When the La4GeTe3 (201) surface (Cmmm) is calculated with r2SCAN+rVV10, the surface energy is 0.7 J/m2.

When Y4C2Cl5 (C2/m) is calculated with r2SCAN+rVV10, the volume is 22 Å³/atom.

We ran r2SCAN meta-GGA on the CaYPt4Si4 (112) surface (P4mm) and found that its surface energy is 1.2 J/m2.

When Y2O2(O2) (C2/m) is calculated with r2SCAN+rVV10, the formation energy is -3.3 eV/atom.

We ran r2SCAN meta-GGA on ordered Hg0.2Zn0.8Se0.8S0.2 (Imm2) and found that its formation energy is -0.7 eV/atom.

When Mn16SbO31 (Cm) is calculated with r2SCAN+U, the density is 5.21 g/cm³, the energy above competing phases is 124 meV/atom and the states at Fermi level is 0.12 per eV per atom.

When K2Ni3F8 (R-3m) is calculated with r2SCAN+U (remark: the magnetic order is undecided), the largest atomic moment is 1.75 μB, the magnetisation is 0.36 T and the lead of parallel spins over the best other order is 0.0 meV per magnetic atom.

We ran HSE06 hybrid DFT on Sb2Te2S (R-3m) and found that its calculated least direct gap is 0.50 eV.

When argyrodite Cu7PS6 (P2_13) is calculated with r2SCAN, without spin-orbit coupling, over all directions, the mean electron effective mass is 0.66 m_e.

When Zr2TiN2 (Immm) is calculated with r2SCAN meta-GGA, the volume is 13 Å³/atom.

When Mg2ZnTe3 (Cc) (ion: Ag, by: interstitial, directions: 1) is calculated with a learned potential (on structures that it relaxed and DFT didn't), the migration barrier for interstitial Ag along the easiest path, by a learned potential is 0.24 eV.

When As2Se6S (C2/m) is calculated with r2SCAN+D4, the formation energy is 0.1 eV/atom.

We ran r2SCAN+rVV10 on Sc2SbS (R-3m) and found that its shear modulus is 55 GPa and its Young's modulus is 135 GPa.

We ran RPBE on the YZr4N5 (010) surface (Immm) and found that its adsorption energy of O by RPBE is -0.963 eV.

When spinel Y2CdSe4 is calculated with r2SCAN meta-GGA, the shear modulus is 20 GPa and the Young's modulus is 53 GPa.

We ran r2SCAN+rVV10 on Y5Pb3 (P63/mcm) and found that its calculated band gap is 0.0 eV.